DFT results

According to rev-vdW-DF2, adsorbed O₃ on Ru(0001) bearing 1.3 preadsorbed 2,4-dimethylpentadienyl (dmpd) groups per nm² (1.59 nm² cell, dmpd: 2,4-dimethylpentadienyl) (remark: includes a transfer of charge that depends on the cell, and is probably overstated; an adsorbed state may be short-lived; only a state on top of the layer, and a chemisorbed one may have been missed; it may split as it lands) has a longest intra-adsorbate O-O bond length of 1.33 Å.